Simulation summary

According to HSE06 ΔSCF on r2SCAN geometries, a vacancy of O next to a vacancy of O in α-quartz SiO2 (P3221) (charge 0, atom: O with 2 Si at 1.61 Å, 5.3 Å from the defect) (remark: such values missed their lab check) has an O 1s core-level binding energy shift from the defect-free crystal of -0.07 eV.

According to HSE06 ΔSCF on r2SCAN geometries, an O atom (neighbours Ga at 1.81 Å (which has 4 O), Zn at 1.99 Å (4 O), Zn at 2.05 Å (4 O), Zn at 2.06 Å (3 O); 2.8 Å from the defect) at an O vacancy holding one H (charge +1; as H on metal; the missing O was bonded to 1 Ga and 2 Zn; nearest metals Ga at 1.9 Å, Zn at 2.1 Å, Zn at 2.2 Å, Zn at 3.0 Å and Ga at 3.0 Å) in low-density amorphous InGaZnO4 (5.24 g/cm³) (remark: not checked against measurements; a learned potential made the glass; includes a lasting rearrangement of the glass; without the cell's charged background, about 0.2 eV higher per unit of positive charge) has an O 1s chemical shift in binding energy, referenced to the average of all O sites in the defect-free film of 0.95 eV.

According to HSE06 ΔSCF on r2SCAN+rVV10 geometries, an O atom (in ClMoO2; bonded to Mo, and to Zr of the surface; one of 2 alike) of the adsorbed product of the step MoO2Cl2 → MoO2Cl* + Cl* on bare monoclinic ZrO2(-111) (coverage 0.75 per nm²) (remark: not checked against measurements; the product may have lower forms) has an EB(O 1s) − EB(O 1s, O bonded to Mo in MoO2Cl2 gas) of -2.09 eV.

At the HSE06 ΔSCF on r2SCAN geometries level, an O atom (neighbours Zn at 1.94 Å (which has 5 O), In at 2.04 Å (6 O), In at 2.05 Å (5 O); 3.16 Å from the defect) at an O vacancy (charge 0; the missing O was bonded to 3 In and 1 Zn; nearest metals In at 1.9 Å, In at 2.0 Å, In at 2.4 Å, Zn at 2.7 Å and Ga at 3.6 Å) in amorphous In-Ga-Zn oxide (In:Ga:Zn = 4:1:1) (remark: not checked against measurements; a learned potential made the glass; it may ionize in a larger cell) shows an O 1s chemical shift in binding energy, referenced to the average of all O sites in the defect-free film of -0.84 eV.

At the PBEsol ΔSCF on r2SCAN+rVV10 geometries level, an O atom (in O3Ru; bonded to Ru, and to 2 Si of the surface; one of 2 alike) of reacted RuO4 (split into O2Ru (on Si) and 2 × O (on Si)) on Si(100)-(2×1) with every dimer capped by one OH and one H, the OH groups aligned on one side of the row (surface coverage 0.85 nm⁻²) (remark: not checked against measurements; other products may be lower) shows an EB(O 1s) − EB(O 1s, O bonded to Ru in RuO4 gas) of -3.35 eV.

According to HSE06 ΔSCF on r2SCAN geometries, an oxygen–hafnium divacancy (V_O–V_Hf) in monoclinic HfO2 (charge -2, on the O site with 3 Hf at 2.04 to 2.14 Å, atom: O with 2 Hf at 1.93 to 2.00 Å, 2.1 Å from the defect) (remark: such values missed their lab check) has an O 1s core-level shift relative to the same site in the perfect crystal of -1.52 eV and an O 1s XPS chemical shift vs. the mean of all oxygen sites in the defect-free crystal of -1.78 eV.

According to LAK ΔSCF on r2SCAN geometries, an O atom (bonded to 3 Hf at 2.04 to 2.16 Å; 3.1 Å from the defect's centre; 4.4 Å into the monoclinic HfO2(010) from the electrode's outer plane) at N on O's site (2.1 Å into the monoclinic HfO2(010) from the electrode's outer plane) in a stack of TiN(001)/m-HfO2(010)/TiN(001) stack (remark: atoms' shifts narrowly missed their lab check; one small model of the interface; the stack has a lower, rebuilt form; includes a wider rearrangement of the stack; atoms move off their sites) has an O 1s CLS vs. the same atom with the defect absent of 0.97 eV.

At the LAK ΔSCF on r2SCAN geometries level, an O atom (neighbours Ga at 1.89 Å (which has 4 O), In at 2.22 Å (5 O), In at 2.23 Å (5 O), In at 2.44 Å (6 O); 1.75 Å from the defect) at an O vacancy (charge +2; the missing O was bonded to 2 In and 1 Ga; nearest metals Ga at 2.0 Å, In at 2.0 Å, In at 2.9 Å, In at 3.4 Å and Ga at 3.5 Å) in amorphous In-Ga-Zn-O (In:Ga:Zn = 1:2:1) (remark: not checked against measurements; a learned potential made the glass; includes a lasting rearrangement of the glass; without the cell's charged background, about 0.2 eV higher per unit of positive charge) shows an O 1s chemical shift in binding energy, referenced to the average of all O sites in the defect-free film of 0.88 eV.

At the r2SCAN ΔSCF level, an O atom (neighbours Zn at 1.95 Å (which has 4 O), Zn at 2.04 Å (4 O), In at 2.05 Å (5 O), In at 2.14 Å (6 O)) in amorphous In-Ga-Zn-O (In:Ga:Zn = 1:1:2) (melt-quench model no. 1, without defects) (remark: not checked against measurements; a learned potential made the glass) shows an O 1s chemical shift in binding energy, referenced to the average of all O sites in the defect-free film of -0.32 eV.

According to LAK ΔSCF on r2SCAN geometries, an O atom (neighbours In at 2.09 Å (which has 6 O), In at 2.15 Å (6 O), In at 2.18 Å (6 O), In at 2.32 Å (6 O)) in non-crystalline In2O3 (melt-quench model no. 2, without defects) (remark: not checked against measurements; a learned potential made the glass) has an O 1s chemical shift in binding energy, referenced to the average of all O sites in the defect-free film of -0.02 eV.

At the r2SCAN ΔSCF on HSE06 geometries level, an O atom (bonded to 3 Al at 1.71 to 1.87 Å; 2.9 Å from the defect's centre; 5.1 Å into the amorphous Al2O3 from the interface at the Ga face (0001) of Al0.25Ga0.75N) at an O vacancy (charge +2; 4.8 Å into the amorphous Al2O3 from the interface at the Ga face (0001) of Al0.25Ga0.75N) in a stack of Al2O3/Al0.25Ga0.75N(0001) interface (remark: atoms' shifts narrowly missed their lab check; one small model of the interface; the glass has partly ordered; includes a wider rearrangement of the stack) shows an O 1s CLS vs. the same atom with the defect absent of 1.45 eV.

At the HSE06 ΔSCF on r2SCAN geometries level, an O atom (of a hydroxyl; neighbours In at 2.12 Å (which has 5 O), In at 2.18 Å (5 O); H at 0.978 Å; 0.98 Å from the defect) at an O vacancy holding two H (charge +2; as one H on metal and a hydroxyl; the missing O was bonded to 3 In and 1 Zn; nearest metals Zn at 1.9 Å, In at 2.2 Å, In at 2.2 Å, In at 2.7 Å and Zn at 3.3 Å) in amorphous In-Zn-O with In:Zn = 1:1 (remark: a learned potential made the glass; the structure isn't a minimum in HSE06; without the cell's charged background, about 0.2 eV higher per unit of positive charge) shows an O 1s chemical shift in binding energy, referenced to the average of all O sites in the defect-free film of 1.35 eV.

According to r2SCAN ΔSCF, an O atom (of a hydroxyl; neighbours Ga at 1.91 Å (which has 5 O), Ga at 2.03 Å (5 O), In at 2.63 Å (7 O); H at 0.985 Å; 0.99 Å from the defect) at interstitial H (charge -1; as a hydroxyl; nearest metals Ga at 2.5 Å, Ga at 2.5 Å, Ga at 2.5 Å, In at 2.5 Å and Ga at 3.1 Å) in amorphous In-Ga-O with In:Ga = 1:1 (remark: a learned potential made the glass; metals trap two of the electrons, and in HSE06 such forms are almost never as stable as charge +1; includes a lasting rearrangement of the glass; without the cell's charged background, about 0.2 eV higher per unit of positive charge) has an O 1s chemical shift in binding energy, referenced to the average of all O sites in the defect-free film of 1.07 eV.

According to PBEsol ΔSCF on r2SCAN geometries, O on C's site next to a vacancy of C in C (Fd-3m) (charge +2, atom: O with 3 C at 1.55 to 1.56 Å, part of the defect) (remark: such values missed their lab check) has an O 1s core-level binding energy shift relative to interstitial O in charge state 0 of 3.79 eV.

According to PBEsol ΔSCF on HSE06 geometries, an O atom (bonded to 1 Ga at 1.81 Å, 1 Zn at 1.98 Å and 1 In at 2.11 Å; 6.5 Å into the amorphous InGaZnO4 from the interface) in a stack of all-amorphous HfO2-on-InGaZnO4 stack (remark: atoms' shifts narrowly missed their lab check; one small model of the interface) has a ΔBE(O 1s) vs. the amorphous InGaZnO4 interior mean of 0.15 eV, an initial-state contribution to the O 1s core-level shift relative to the mean line inside the amorphous InGaZnO4 of 0.00 eV and a final-state screening component of the O 1s XPS shift from the mean line in the bulk-like region of the amorphous InGaZnO4 of 0.15 eV.

According to PBEsol ΔSCF on r2SCAN+rVV10 geometries, an O atom (in ClMoO2; bonded to Mo, and to Zn of the surface) of reacted MoO2Cl2 (split into ClMoO2 (on F, O and Zn) and Cl (on Zn)) on fluorinated wurtzite ZnO(10-10), with 11.9 F per nm² (surface coverage 0.75 nm⁻²) (remark: not checked against measurements; the surface is metastable, as it has a lower form; other products may be lower; less sure, as electrons probably drifted into a level that the hole pulls down) has an EB(O 1s) − EB(O 1s, O bonded to Mo in MoO2Cl2 gas) of -0.71 eV.

According to LAK ΔSCF on r2SCAN geometries, an O atom (neighbours Ga at 1.84 Å (which has 4 O), In at 2.19 Å (6 O), In at 2.28 Å (6 O), Zn at 2.35 Å (5 O); 2.68 Å from the defect) at an O vacancy (charge +2; the missing O was bonded to 2 In and 1 Zn; nearest metals Zn at 2.2 Å, In at 2.3 Å, In at 2.7 Å, Zn at 3.2 Å and In at 3.3 Å) in amorphous In-Ga-Zn-O (In:Ga:Zn = 5:1:3) (remark: not checked against measurements; a learned potential made the glass; without the cell's charged background, about 0.2 eV higher per unit of positive charge) has an O 1s chemical shift in binding energy, referenced to the average of all O sites in the defect-free film of 0.42 eV.

At the HSE06 ΔSCF on r2SCAN geometries level, the O-Si pair (O_i–Si_Ga) in beta-Ga2O3 (C2/m, No. 12) (charge -1, on the Ga site with 4 O at 1.84 to 1.87 Å, atom: O with 1 Si at 1.70 Å, 2 Ga at 1.90 to 2.02 Å and 1 O at 2.22 Å, part of the defect) (remark: such values missed their lab check) shows an O 1s XPS chemical shift vs. the mean of all oxygen sites in the defect-free crystal of -1.87 eV.

At the PBEsol ΔSCF on HSE06 geometries level, an O atom (bonded to 2 Si at 1.60 Å with an angle of 156°; 2.9 Å from the defect's centre; 4.6 Å into the amorphous SiO2 from the interface) at an O dangling bond (backed by one Si) with F in place of the O (charge 0; 5.4 Å into the amorphous SiO2 from the interface) in a stack of structural model 3 of SiO2 on (001)-oriented Si (remark: atoms' shifts narrowly missed their lab check; one small model of the interface) shows an O 1s CLS vs. the same atom with the defect absent of -0.37 eV, an O 1s initial-state shift referenced to the same atom without the defect of -0.49 eV and a final-state contribution to the O 1s core-level shift relative to the same atom without the defect of 0.12 eV.

At the HSE06 ΔSCF on r2SCAN geometries level, an O atom (of a hydroxyl; neighbours In at 2.12 Å (which has 7 O), In at 2.18 Å (6 O); H at 0.992 Å; 0.99 Å from the defect) at interstitial H (charge +1; as a hydroxyl; nearest metals In at 2.4 Å, In at 2.8 Å, Zn at 2.8 Å, In at 2.8 Å and In at 2.9 Å) in amorphous In-Ga-Zn-O (In:Ga:Zn = 3:1:1) (remark: a learned potential made the glass; without the cell's charged background, about 0.2 eV higher per unit of positive charge) shows an O 1s chemical shift in binding energy, referenced to the average of all O sites in the defect-free film of 0.97 eV.

According to LAK ΔSCF on r2SCAN geometries, an O atom (of a hydroxyl; neighbours Zn at 2.05 Å (which has 4 O), Zn at 2.23 Å (4 O), In at 2.29 Å (6 O), Zn at 2.44 Å (5 O); H at 0.972 Å; 0.97 Å from the defect) at interstitial H (charge +1; as a hydroxyl; nearest metals Zn at 2.4 Å, Zn at 2.6 Å, Zn at 2.6 Å, In at 2.7 Å and Zn at 2.8 Å) in amorphous In-Zn-O with In:Zn = 1:2 (remark: a learned potential made the glass; without the cell's charged background, about 0.2 eV higher per unit of positive charge) has an O 1s chemical shift in binding energy, referenced to the average of all O sites in the defect-free film of 2.28 eV.

According to RPBE ΔSCF on r2SCAN+rVV10 geometries, an O atom (bonded to 2 Si of the surface) of adsorbed atomic O on Si-terminated bare CoSi2(111) surface (outermost trilayer Si-Co-Si) (surface coverage 0.91 nm⁻²) (remark: not checked against measurements; a bond of the surface opens) has a ΔBE(O 1s) vs. O bonded to 2 H in gas-phase H2O, after adding the work function Φ of the adsorbate-free surface of -4.56 eV.

According to HSE06 ΔSCF on r2SCAN geometries, a scandium–oxygen divacancy (V_Sc–V_O) in cubic Sc2O3 (charge -1, on the Sc site with 6 O at 2.08 to 2.16 Å, atom: O with 3 Sc at 1.97 to 2.04 Å, 2.4 Å from the defect) (remark: such values missed their lab check) has an O 1s core-level binding energy shift from the defect-free crystal of -1.13 eV.

According to HSE06 ΔSCF on r2SCAN geometries, an O atom (neighbours Ga at 1.91 Å (which has 3 O), Zn at 1.96 Å (4 O), Zn at 2.02 Å (4 O), Zn at 2.05 Å (4 O); 2.48 Å from the defect) at an O vacancy (charge 0; the missing O was bonded to 1 In, 1 Ga and 2 Zn; nearest metals Ga at 1.5 Å, In at 2.0 Å, Zn at 2.1 Å, Zn at 2.8 Å and Zn at 2.9 Å) in amorphous In-Ga-Zn-O (In:Ga:Zn = 5:1:6) (remark: not checked against measurements; a learned potential made the glass) has an O 1s chemical shift in binding energy, referenced to the average of all O sites in the defect-free film of 0.49 eV.

According to HSE06 ΔSCF on r2SCAN geometries, an O atom (neighbours Ga at 1.84 Å (which has 4 O), In at 2.11 Å (5 O), In at 2.16 Å (5 O)) in amorphous In-Ga-Zn-O (In:Ga:Zn = 2:2:1) (melt-quench model no. 4, without defects) (remark: not checked against measurements; a learned potential made the glass) has an O 1s chemical shift in binding energy, referenced to the average of all O sites in the defect-free film of -0.12 eV.

At the PBEsol ΔSCF on HSE06 geometries level, an O atom (bonded to 3 Al at 1.79 to 1.90 Å; 3.4 Å from the defect's centre; 3.8 Å into the amorphous Al2O3 from the interface) at an O vacancy (charge +2; 4.4 Å into the amorphous Al2O3 from the interface) in a stack of all-amorphous Al2O3-on-SiO2 stack (remark: atoms' shifts narrowly missed their lab check; one small model of the interface; includes a wider rearrangement of the stack) shows an O 1s CLS vs. mean BE inside defect-free a-Al2O3 of 1.10 eV, an initial-state component of the O 1s binding-energy shift, referenced to the average peak position inside the pristine a-Al2O3 of 1.19 eV and an O 1s binding energy shift arising from final-state effects, relative to the average line inside the amorphous Al2O3 in the absence of the defect of -0.09 eV.

According to PBEsol ΔSCF on r2SCAN+rVV10 geometries, an O atom (in CO; bonded to C) of reacted CO (inserted into a surface Ge-Si bond) on (2×1)-reconstructed Si0.5Ge0.5(100) with each dimer atom capped by a single H (surface coverage 0.82 nm⁻²) (remark: not checked against measurements; one random arrangement of the alloy; other products may be lower; less sure, as electrons probably drifted into a level that the hole pulls down) has an EB(O 1s) − EB(O 1s, O bonded to C in CO gas) of -7.09 eV.